Calculated properties

When Si(CH<sub>3</sub>)(OH)<sub>2</sub>–OSiH<sub>3</sub> + F⁻(aq) (Si–O cleavage, low-k OSG cluster model) (no further explicit waters, etchant at 1 mol/L, associative path) is calculated with r2SCAN-D4/SMD//B3LYP-D4 (remark: this method missed its lab check; with so few waters the separated reactants lie too high, so the etchant seems too reactive), the Gibbs free energy of the reactant complex relative to the separated reactants at 25 °C is -49.8 kJ/mol, the ΔG of TS1 for Si-F bond formation at 25 °C with respect to the separate reactants is -16.1 kJ/mol, the ΔG(INT) vs. separated reactants (adduct, 25 °C) is -39.2 kJ/mol, the ΔG(isolated reactants → transition state 2) for cleavage of the Si–O bond at 25 °C is -14.3 kJ/mol and the ΔG<sub>PC</sub> relative to isolated reactants (T = 25 °C) is -43.2 kJ/mol.
When the Si-O bond-breaking step for hydridosilsesquioxane (cluster model SiH(OH)<sub>2</sub>-OSiH<sub>3</sub>) reacting with the HF/H<sub>3</sub>O⁺ pair in water (3 further explicit waters, etchant at 1 mol/L, its parts already together, associative path) is calculated with r2SCAN-D4/SMD//B3LYP-D4 (remark: this method missed its lab check), the Gibbs free energy of the reactant complex relative to the separated reactants at 25 °C is 20.8 kJ/mol.
When the aqueous cleavage of the Hf-N bond of HfF3-NH2 (a cluster model of the oxidised surface of a nitride of Hf) by H3PO4 (3 further explicit waters, etchant at 1 mol/L, a path on which the metal first binds the new group) is calculated with PBE0-D3(BJ)/SMD//B3LYP-D4 (remark: this method missed its lab check; includes the metal's uptake of water; the metal may hold too few waters), the Gibbs free energy of the reactant complex relative to the separated reactants at 25 °C is -143.0 kJ/mol, the ΔG of TS1 for Hf-O bond formation at 25 °C with respect to the separate reactants is -112.1 kJ/mol, the Gibbs free energy of the intermediate (bond intact, new non-water ligand on the metal) relative to the separated reactants at 25 °C is -180.9 kJ/mol, the ΔG(isolated reactants → transition state 2) for cleavage of the Hf–N bond at 25 °C is -125.4 kJ/mol and the ΔG<sub>PC</sub> relative to isolated reactants (T = 25 °C) is -199.8 kJ/mol.
When Si-H bond scission in SiH<sub>2</sub>(NH<sub>2</sub>)-H by OH⁻ in aqueous solution, as a model of hydrogen-rich nitride or polysilazane (3 further explicit waters, etchant at 1 mol/L, associative path) is calculated with r2SCAN-D4/SMD//B3LYP-D4 (remark: this method missed its lab check), the Gibbs free energy of the reactant complex relative to the separated reactants at 25 °C is 27.6 kJ/mol, the ΔG of TS1 for Si-O bond formation at 25 °C with respect to the separate reactants is 40.7 kJ/mol, the relative Gibbs energy of intermediate 1 (adduct, 25 °C, separated reactants = 0) is 18.7 kJ/mol, the ΔG‡(TS2, H transfer) measured from the separated reactants at 25 °C is 27.1 kJ/mol, the relative Gibbs energy of the adduct INT2 (25 °C, separated reactants as zero) is 5.1 kJ/mol and the ΔG‡ for Si-O bond formation via TS3 measured from the separated reactants at 25 °C is 36.7 kJ/mol.
We ran ωB97M-V/C-PCM//B3LYP-D4 on hydrolysis of the Si–O bond in the SiO<sub>2</sub> cluster model SiF<sub>3</sub>-OSiH<sub>3</sub> by H2O in aqueous solution (2 further explicit waters, in pure water, associative path) (remark: this method missed its lab check) and found that its Gibbs free energy of the reactant complex relative to the separated reactants at 25 °C is 21.7 kJ/mol, its relative Gibbs energy of intermediate 1 (adduct, 25 °C, separated reactants = 0) is 14.6 kJ/mol, its ΔG‡(TS2, H transfer) measured from the separated reactants at 25 °C is 35.2 kJ/mol, its relative Gibbs energy of the adduct INT2 (25 °C, separated reactants as zero) is 28.8 kJ/mol, its TS3 free energy referenced to the free reactants (H transfer, 25 °C) is 33.4 kJ/mol and its Gibbs free energy change for forming the third intermediate (adduct) from the isolated reactants at 25 °C is 30.2 kJ/mol.
We ran ωB97M-V/SMD//B3LYP-D4 on the wet-etch step in which HF in water breaks the In-As bond of the InAs cluster model In(OH)<sub>2</sub>(H<sub>2</sub>O)-AsH<sub>2</sub> (6 further explicit waters, etchant at 1 mol/L, a path on which the metal first binds the new group) (remark: this method missed its lab check; includes the metal's uptake of water; the metal may hold too few waters) and found that its Gibbs free energy of the reactant complex relative to the separated reactants at 25 °C is -39.8 kJ/mol, its free energy of TS1 (H transfer) relative to isolated reactants at 25 °C is 51.7 kJ/mol, its G<sub>rel</sub>(INT1), separated-reactant reference, intact bond and no new group other than water on the metal, 25 °C is 13.2 kJ/mol, its Gibbs free energy change ΔG on going from the separated reactants to the second TS (In–F bond formation) at 25 °C is 29.8 kJ/mol, its G(INT2) − G(separated reactants) at 25 °C (bond intact, new non-aqua ligand on the metal) is -3.1 kJ/mol and its Gibbs energy ΔG of the In–As bond-breaking transition state TS3 at 25 °C referenced to infinitely separated reactants is 8.2 kJ/mol.
When the aqueous oxidation of the Si-Ge bond of SiH-Ge at a corner of a ten-atom cage cut from silicon and capped with H, as on a (111) face, with Si elsewhere (a cluster model of SiGe) by peracetic acid (3 further explicit waters, etchant at 1 mol/L, one-step oxidation) is calculated with ωB97M-V/C-PCM//B3LYP-D4 (remark: this method missed its lab check), the Gibbs free energy of the reactant complex relative to the separated reactants at 25 °C is 36.2 kJ/mol, the ΔG‡ relative to separated reactants for Si-O bond formation, Ge-O bond formation, Si-Ge bond breaking, O-O bond breaking and H transfer, 25 °C is 141.7 kJ/mol and the ΔG<sub>PC</sub> relative to isolated reactants (T = 25 °C) is -363.2 kJ/mol.
We ran LC-ωPBE-D3(BJ)/SMD//B3LYP-D4 on the aqueous cleavage of the Ge-Si bond of GeH(SiH3)2-SiH3 (a cluster model of SiGe) by water (helped by H3PO4) (3 further explicit waters, etchant at 1 mol/L, direct path with no adduct) (remark: this method missed its lab check) and found that its Gibbs free energy of the reactant complex relative to the separated reactants at 25 °C is 32.7 kJ/mol and its ΔG<sub>PC</sub> relative to isolated reactants (T = 25 °C) is 44.0 kJ/mol.